Task: estimate the r2SCAN result for C3LuN6Sc (Cm).
Answer: ⟨dNN⟩ (Lu site, 7-fold coordination) 2.362 angstrom